hydroxylated anatase TiO2(001) surface (4.7 terminal OH/nm²), Ti atom (in Cl2Ti; bonded to 2 Cl, and to 2 O of the surface) of the adsorbed product of the step O-H* + O-TiCl3* → (O)2TiCl2* + HCl (earlier: TiCl4 binds at O-H and loses Cl as HCl), coverage 0.78 per nm² by PBEsol ΔSCF on r2SCAN+rVV10 geometries (remark: its lab check passed, but had no case like this; the real surface's full reconstruction is left out; the product may have lower forms; less sure for a transition metal in a compound) => binding energy offset of the titanium 2p3/2 photoemission peak from the substrate's own peak -0.31 eV
Nb in Im-3m, F_i by r2SCAN + defect scattering theory => residual resistivity increase per at.% of defects, dilute limit 5.22 μΩ cm per at.%